Simulation summary

Crystal & Symmetry & System & lab value & Functional & Remark & Result \\
\hline
(11-20) wurtzite beryllium oxide surface & - & 10.8 Å thin film & - & PW91 & doubtful: it includes the strain energy of another functional's geometry & surface energy σ 1.4 J m⁻² \\
CrF₃ (chromium(III) fluoride) & R-3c, no. 167 & - & ordered moment 3 μB (for Cr, 4.2 K) & PBEsol+U & - & largest atomic spin magnetic moment 2.876 μB \\
(111) L12 Fe₃Pt surface & - & 8.6 Å thin film & - & r2SCAN & - & net spin moment 2.4 μ_B/atom \\
(100) Sr₂PdO₃ surface & Immm, no. 71 & 7.2 Å thin film & - & PBE & - & avg. NN distance r_NN 2.137 Å; z_max − z_min of the slab's atomic positions 5.286 Å; shortest interatomic contact 2.026 Å \\
(10-10) MnZnTe₂ surface & P-3m1, no. 164 & 3.6 Å thin film & - & PBE & - & avg. NN distance r_NN 2.811 Å; z_max − z_min of the slab's atomic positions 2.043 Å; shortest interatomic contact 2.790 Å \\
CaBiS₂F & - & 2D sheet & - & PBE & - & IP 5.0 eV \\
Ba₃SnO₅ & I4/mcm, no. 140 & - & - & rigid-ion Morse (force field) & - & single-crystal elastic constant C44 38.90 GPa; Γ-point frequency of the computational cell's topmost phonon branch 782.9 cm⁻¹ \\
(110) ordered W₀.₅Mo₀.₅Si₂ surface & P4/mmm, no. 123 & 9.0 Å thin film & - & r2SCAN & - & density of electronic states g(E) within roughly 0.2 eV on either side of the Fermi level 0.411 states/eV per atom \\